triclinic copper manganese tantalum fluoride (Cu₈MnTa₁₀F₆₀) [P1̄, no. 2] / r2SCAN+U / shear elastic modulus 3 GPa / Young's modulus of elasticity 7 GPa